{"compound": "intermediate in the aqueous oxidation of the Si-Ge bond of Si(GeH3)(OH)2-GeH3 (a cluster model of SiGe) by HO2⁻", "system": "3 further explicit waters, etchant at 1 mol/L, multistep oxidation; at this point: adduct", "method": "ωB97M-V/SMD//B3LYP-D4", "Wiberg bond order (WBO) of the silicon–germanium bond to the leaving group": 0.79, "net atomic charge of the silicon centre from intrinsic atomic orbitals [e]": 1.30, "leaving Ge atom charge (IAO) [e]": 0.09}
{"compound": "the second intermediate in the aqueous oxidation of the Si-Ge bond of Si(OH)3-GeH3 (a cluster model of SiGe) by peracetic acid", "system": "3 further explicit waters, etchant at 1 mol/L, multistep oxidation; at this point: adduct", "method": "ωB97M-V/SMD//B3LYP-D4", "Wiberg bond order (WBO) of the silicon–germanium bond to the leaving group": 0.84, "net atomic charge of the silicon centre from intrinsic atomic orbitals [e]": 1.53, "leaving Ge atom charge (IAO) [e]": 0.14}
{"compound": "transition state in the aqueous cleavage of the Si-Ge bond of SiH2(GeH3)-GeH3 (a cluster model of SiGe) by acid hydrolysis with H3O⁺", "system": "3 further explicit waters, etchant at 1 mol/L, direct path with no adduct; at this point: Si-O forms, Si-Ge breaks and 2 H transfers", "method": "ωB97M-V/SMD//B3LYP-D4", "Wiberg bond order (WBO) of the silicon–germanium bond to the leaving group": 0.29, "net atomic charge of the silicon centre from intrinsic atomic orbitals [e]": 0.74, "leaving Ge atom charge (IAO) [e]": -0.26, "Si-O Wiberg bond order (forming bond)": 0.53}
{"compound": "second transition state for Si–Ge bond cleavage in Si(GeH3)F2-GeH3 (SiGe cluster model) by HF in aqueous solution", "system": "3 further explicit waters, etchant at 1 mol/L, associative path; at this point: Si-Ge breaks", "method": "ωB97M-V/SMD//B3LYP-D4", "Wiberg bond order (WBO) of the silicon–germanium bond to the leaving group": 0.26, "net atomic charge of the silicon centre from intrinsic atomic orbitals [e]": 1.60, "leaving Ge atom charge (IAO) [e]": -0.30}
{"compound": "first TS on the Si–Ge cleavage pathway for water attack on the SiGe model cluster SiHF2-GeH3 in aqueous solution", "system": "3 further explicit waters, in pure water, associative path; at this point: Si-O forms and 2 H transfers", "method": "ωB97M-V/SMD//B3LYP-D4", "Wiberg bond order (WBO) of the silicon–germanium bond to the leaving group": 0.89, "net atomic charge of the silicon centre from intrinsic atomic orbitals [e]": 1.37, "leaving Ge atom charge (IAO) [e]": 0.11, "Si-O Wiberg bond order (forming bond)": 0.50}
{"compound": "first intermediate in the aqueous oxidation of the Si-Ge bond of Si(GeH3)2(OH)-GeH3 (a cluster model of SiGe) by H2O2", "system": "3 further explicit waters, etchant at 1 mol/L, multistep oxidation; at this point: adduct", "method": "ωB97M-V/SMD//B3LYP-D4", "Wiberg bond order (WBO) of the silicon–germanium bond to the leaving group": 0.89, "net atomic charge of the silicon centre from intrinsic atomic orbitals [e]": 0.80, "leaving Ge atom charge (IAO) [e]": 0.16}
{"compound": "second reaction intermediate of Si-Ge bond breaking in the wet etching of SiGe by aqueous HF2⁻ (cluster model SiH2F-GeH3)", "system": "3 further explicit waters, etchant at 1 mol/L, associative path; at this point: with the bond broken and a new group on the center", "method": "ωB97M-V/SMD//B3LYP-D4", "Wiberg bond order (WBO) of the silicon–germanium bond to the leaving group": 0.06, "net atomic charge of the silicon centre from intrinsic atomic orbitals [e]": 1.48, "leaving Ge atom charge (IAO) [e]": -0.38}
{"compound": "the second intermediate in the aqueous cleavage of the Si-Ge bond of SiF3-GeH3 (a cluster model of SiGe) by HF2⁻", "system": "3 further explicit waters, etchant at 1 mol/L, associative path; at this point: adduct", "method": "ωB97M-V/SMD//B3LYP-D4", "Wiberg bond order (WBO) of the silicon–germanium bond to the leaving group": 0.76, "net atomic charge of the silicon centre from intrinsic atomic orbitals [e]": 1.75, "leaving Ge atom charge (IAO) [e]": 0.01}
{"compound": "TS1 structure on the aqueous-phase pathway for Si–Ge scission of Si(GeH3)2(OH)-GeH3 (a molecular model of SiGe) by the OH⁻ anion", "system": "3 further explicit waters, etchant at 1 mol/L, associative path; at this point: Si-O forms", "method": "ωB97M-V/SMD//B3LYP-D4", "Wiberg bond order (WBO) of the silicon–germanium bond to the leaving group": 0.93, "net atomic charge of the silicon centre from intrinsic atomic orbitals [e]": 0.71, "leaving Ge atom charge (IAO) [e]": 0.19, "Si-O Wiberg bond order (forming bond)": 0.11}
{"compound": "intermediate in the aqueous oxidation of the Si-Ge bond of SiH2(GeH3)-GeH3 (a cluster model of SiGe) by ClO⁻", "system": "3 further explicit waters, etchant at 1 mol/L, multistep oxidation; at this point: adduct", "method": "ωB97M-V/SMD//B3LYP-D4", "Wiberg bond order (WBO) of the silicon–germanium bond to the leaving group": 0.78, "net atomic charge of the silicon centre from intrinsic atomic orbitals [e]": 0.53, "leaving Ge atom charge (IAO) [e]": 0.04, "Wiberg bond order (WBO) of the new silicon–oxygen bond": 0.34}
{"compound": "first transition state for H3PO4-assisted hydrolysis of the Si–Ge bond in SiH2(GeH3)-GeH3 (SiGe cluster model) in aqueous solution", "system": "3 further explicit waters, etchant at 1 mol/L, direct path with no adduct; at this point: Si-O forms and Si-Ge breaks", "method": "ωB97M-V/SMD//B3LYP-D4", "Wiberg bond order (WBO) of the silicon–germanium bond to the leaving group": 0.06, "net atomic charge of the silicon centre from intrinsic atomic orbitals [e]": 0.81, "leaving Ge atom charge (IAO) [e]": -0.39, "Si-O Wiberg bond order (forming bond)": 0.60}
{"compound": "second transition state for Si–Ge bond cleavage by aqueous F⁻ in the SiGe cluster model Si(GeH3)2F-GeH3", "system": "3 further explicit waters, etchant at 1 mol/L, associative path; at this point: Si-Ge breaks", "method": "ωB97M-V/SMD//B3LYP-D4", "Wiberg bond order (WBO) of the silicon–germanium bond to the leaving group": 0.25, "net atomic charge of the silicon centre from intrinsic atomic orbitals [e]": 1.13, "leaving Ge atom charge (IAO) [e]": -0.32}
{"compound": "the first intermediate in the aqueous cleavage of the Si-Ge bond of Si(SiH3)2(OH)-GeH3 (a cluster model of SiGe) by F⁻", "system": "3 further explicit waters, etchant at 1 mol/L, associative path; at this point: adduct", "method": "ωB97M-V/SMD//B3LYP-D4", "Wiberg bond order (WBO) of the silicon–germanium bond to the leaving group": 0.70, "net atomic charge of the silicon centre from intrinsic atomic orbitals [e]": 0.83, "leaving Ge atom charge (IAO) [e]": -0.03, "Wiberg bond order (WBO) of the new silicon–fluorine bond": 0.38}
{"compound": "second intermediate in the aqueous cleavage of the Si-Ge bond of SiHF2-GeH3 (a cluster model of SiGe) by F⁻", "system": "3 further explicit waters, etchant at 1 mol/L, associative path; at this point: adduct", "method": "ωB97M-V/SMD//B3LYP-D4", "Wiberg bond order (WBO) of the silicon–germanium bond to the leaving group": 0.79, "net atomic charge of the silicon centre from intrinsic atomic orbitals [e]": 1.44, "leaving Ge atom charge (IAO) [e]": 0.02, "Wiberg bond order (WBO) of the new silicon–oxygen bond": 0.31}
{"compound": "first intermediate of Si–Ge bond scission in SiH2(OH)-Ge(SiH3)3 (SiGe cluster model) by HF in water", "system": "3 further explicit waters, etchant at 1 mol/L, associative path; at this point: adduct", "method": "ωB97M-V/SMD//B3LYP-D4", "Wiberg bond order (WBO) of the silicon–germanium bond to the leaving group": 0.65, "net atomic charge of the silicon centre from intrinsic atomic orbitals [e]": 1.16, "leaving Ge atom charge (IAO) [e]": -0.43, "Wiberg bond order (WBO) of the new silicon–fluorine bond": 0.42}
{"compound": "the second transition state in the aqueous cleavage of the Si-Ge bond of SiH2F-GeH3 (a cluster model of SiGe) by OH⁻", "system": "3 further explicit waters, etchant at 1 mol/L, associative path; at this point: Si-Ge breaks", "method": "ωB97M-V/SMD//B3LYP-D4", "Wiberg bond order (WBO) of the silicon–germanium bond to the leaving group": 0.28, "net atomic charge of the silicon centre from intrinsic atomic orbitals [e]": 1.34, "leaving Ge atom charge (IAO) [e]": -0.31}
{"compound": "intermediate in the aqueous oxidation of the Si-Ge bond of SiH-Ge at a corner of a ten-atom cage cut from silicon and capped with H, as on a (111) face, with Si elsewhere (a cluster model of SiGe) by HO2⁻", "system": "3 further explicit waters, etchant at 1 mol/L, multistep oxidation; at this point: adduct", "method": "ωB97M-V/SMD//B3LYP-D4", "Wiberg bond order (WBO) of the silicon–germanium bond to the leaving group": 0.43, "net atomic charge of the silicon centre from intrinsic atomic orbitals [e]": 0.52, "leaving Ge atom charge (IAO) [e]": -0.25, "Wiberg bond order (WBO) of the new silicon–oxygen bond": 0.49}
{"compound": "TS2 of the aqueous SiH(OH)2-GeH3 + H2O reaction (Si–Ge cleavage, cluster model of SiGe)", "system": "3 further explicit waters, in pure water, associative path; at this point: Si-Ge breaks", "method": "ωB97M-V/SMD//B3LYP-D4", "Wiberg bond order (WBO) of the silicon–germanium bond to the leaving group": 0.22, "net atomic charge of the silicon centre from intrinsic atomic orbitals [e]": 1.61, "leaving Ge atom charge (IAO) [e]": -0.33}
{"compound": "second transition state for Si–Ge bond cleavage in SiH(GeH3)(OH)-GeH3 (SiGe cluster model) by HF in aqueous solution", "system": "3 further explicit waters, etchant at 1 mol/L, associative path; at this point: Si-Ge breaks", "method": "ωB97M-V/SMD//B3LYP-D4", "Wiberg bond order (WBO) of the silicon–germanium bond to the leaving group": 0.13, "net atomic charge of the silicon centre from intrinsic atomic orbitals [e]": 1.27, "leaving Ge atom charge (IAO) [e]": -0.37}
{"compound": "the third transition state in the aqueous cleavage of the Si-Ge bond of SiH(GeH3)2-GeH3 (a cluster model of SiGe) by HF", "system": "3 further explicit waters, etchant at 1 mol/L, associative path; at this point: H transfer", "method": "ωB97M-V/SMD//B3LYP-D4", "Wiberg bond order (WBO) of the silicon–germanium bond to the leaving group": 0.04, "net atomic charge of the silicon centre from intrinsic atomic orbitals [e]": 0.77, "leaving Ge atom charge (IAO) [e]": -0.13}
{"compound": "TS1 structure on the aqueous-phase pathway for Si–Ge scission of SiH2(GeH3)-GeH3 (a molecular model of SiGe) by the OH⁻ anion", "system": "3 further explicit waters, etchant at 1 mol/L, associative path; at this point: Si-O forms", "method": "ωB97M-V/SMD//B3LYP-D4", "Wiberg bond order (WBO) of the silicon–germanium bond to the leaving group": 0.98, "net atomic charge of the silicon centre from intrinsic atomic orbitals [e]": 0.37, "leaving Ge atom charge (IAO) [e]": 0.21, "Si-O Wiberg bond order (forming bond)": 0.17}
{"compound": "1st TS of Si-Ge scission in SiGe wet etching (etchant HF, water solvent, cluster model SiH2(OH)-Ge(SiH3)3)", "system": "3 further explicit waters, etchant at 1 mol/L, associative path; at this point: Si-F forms and 2 H transfers", "method": "ωB97M-V/SMD//B3LYP-D4", "Wiberg bond order (WBO) of the silicon–germanium bond to the leaving group": 0.89, "net atomic charge of the silicon centre from intrinsic atomic orbitals [e]": 0.97, "leaving Ge atom charge (IAO) [e]": -0.34, "Si-F Wiberg bond order (forming bond)": 0.32}
{"compound": "first transition state in the aqueous cleavage of the Si-Ge bond of Si(OSiH3)3-GeH3 (a cluster model of SiGe under its native oxide) by water", "system": "3 further explicit waters, in pure water, associative path; at this point: Si-O forms", "method": "ωB97M-V/SMD//B3LYP-D4", "Wiberg bond order (WBO) of the silicon–germanium bond to the leaving group": 0.89, "net atomic charge of the silicon centre from intrinsic atomic orbitals [e]": 1.53, "leaving Ge atom charge (IAO) [e]": 0.15, "Si-O Wiberg bond order (forming bond)": 0.23}
{"compound": "initial intermediate in aqueous-phase Si–Ge bond breaking by HF2⁻ in the SiH(GeH3)(SiH3)–GeH3 cluster model of SiGe", "system": "3 further explicit waters, etchant at 1 mol/L, associative path; at this point: adduct", "method": "ωB97M-V/SMD//B3LYP-D4", "Wiberg bond order (WBO) of the silicon–germanium bond to the leaving group": 0.72, "net atomic charge of the silicon centre from intrinsic atomic orbitals [e]": 0.46, "leaving Ge atom charge (IAO) [e]": -0.02, "Wiberg bond order (WBO) of the new silicon–fluorine bond": 0.30}
{"compound": "initial intermediate in aqueous-phase Si–Ge bond breaking by H2F3⁻ in the Si(GeH3)(OH)2–GeH3 cluster model of SiGe", "system": "3 further explicit waters, etchant at 1 mol/L, associative path; at this point: adduct", "method": "ωB97M-V/SMD//B3LYP-D4", "Wiberg bond order (WBO) of the silicon–germanium bond to the leaving group": 0.91, "net atomic charge of the silicon centre from intrinsic atomic orbitals [e]": 1.17, "leaving Ge atom charge (IAO) [e]": 0.16, "Wiberg bond order (WBO) of the new silicon–fluorine bond": 0.47}
{"compound": "TS1 structure on the aqueous-phase pathway for Si–Ge scission of Si(SiH3)2(OH)-GeH3 (a molecular model of SiGe) by the HF2⁻ anion", "system": "3 further explicit waters, etchant at 1 mol/L, associative path; at this point: Si-F forms and 2 H transfers", "method": "ωB97M-V/SMD//B3LYP-D4", "Wiberg bond order (WBO) of the silicon–germanium bond to the leaving group": 0.84, "net atomic charge of the silicon centre from intrinsic atomic orbitals [e]": 0.69, "leaving Ge atom charge (IAO) [e]": 0.07, "Si-F Wiberg bond order (forming bond)": 0.20}
{"compound": "second transition state for Si–Ge bond cleavage in Si(GeH3)(OH)2-GeH3 (SiGe cluster model) by NH3 in aqueous solution", "system": "3 further explicit waters, etchant at 1 mol/L, associative path; at this point: Si-Ge breaks", "method": "ωB97M-V/SMD//B3LYP-D4", "remark": "the vibrations don't confirm a saddle", "Wiberg bond order (WBO) of the silicon–germanium bond to the leaving group": 0.14, "net atomic charge of the silicon centre from intrinsic atomic orbitals [e]": 1.47, "leaving Ge atom charge (IAO) [e]": -0.36}
{"compound": "intermediate in the aqueous oxidation of the Si-Ge bond of SiH2(GeH3)-GeH3 (a cluster model of SiGe) by H2O2 with F⁻", "system": "3 further explicit waters, etchant at 1 mol/L, its parts already together, multistep oxidation; at this point: adduct", "method": "ωB97M-V/SMD//B3LYP-D4", "Wiberg bond order (WBO) of the silicon–germanium bond to the leaving group": 0.79, "net atomic charge of the silicon centre from intrinsic atomic orbitals [e]": 0.52, "leaving Ge atom charge (IAO) [e]": 0.04, "Wiberg bond order (WBO) of the new silicon–oxygen bond": 0.31}
{"compound": "second intermediate in the aqueous cleavage of the Si-Ge bond of SiH2(GeH3)-GeH3 (a cluster model of SiGe) by HF with acetic acid", "system": "3 further explicit waters, etchant at 1 mol/L, its parts already together, associative path; at this point: with the bond broken and a new group on the center", "method": "ωB97M-V/SMD//B3LYP-D4", "Wiberg bond order (WBO) of the silicon–germanium bond to the leaving group": 0.06, "net atomic charge of the silicon centre from intrinsic atomic orbitals [e]": 0.89, "leaving Ge atom charge (IAO) [e]": -0.31, "Wiberg bond order (WBO) of the new silicon–fluorine bond": 0.56}
{"compound": "the second transition state in the aqueous cleavage of the Si-Ge bond of SiHF2-GeH3 (a cluster model of SiGe) by HF2⁻", "system": "3 further explicit waters, etchant at 1 mol/L, associative path; at this point: Si-F forms and H transfer", "method": "ωB97M-V/SMD//B3LYP-D4", "Wiberg bond order (WBO) of the silicon–germanium bond to the leaving group": 0.83, "net atomic charge of the silicon centre from intrinsic atomic orbitals [e]": 1.43, "leaving Ge atom charge (IAO) [e]": 0.09, "Si-F Wiberg bond order (forming bond)": 0.18}
{"compound": "second transition state in the aqueous oxidation of the Si-Ge bond of SiH2(OH)-Ge(SiH3)3 (a cluster model of SiGe) by peracetic acid", "system": "3 further explicit waters, etchant at 1 mol/L, multistep oxidation; at this point: Ge-O forms, Si-Ge breaks and O-O breaks", "method": "ωB97M-V/SMD//B3LYP-D4", "Wiberg bond order (WBO) of the silicon–germanium bond to the leaving group": 0.73, "net atomic charge of the silicon centre from intrinsic atomic orbitals [e]": 1.05, "leaving Ge atom charge (IAO) [e]": -0.34}
{"compound": "1st TS of Si-Ge scission in SiGe wet etching (etchant HF, water solvent, cluster model SiH(OH)2-GeH3)", "system": "3 further explicit waters, etchant at 1 mol/L, associative path; at this point: Si-F forms and 2 H transfers", "method": "ωB97M-V/SMD//B3LYP-D4", "Wiberg bond order (WBO) of the silicon–germanium bond to the leaving group": 0.88, "net atomic charge of the silicon centre from intrinsic atomic orbitals [e]": 1.31, "leaving Ge atom charge (IAO) [e]": 0.09, "Si-F Wiberg bond order (forming bond)": 0.34}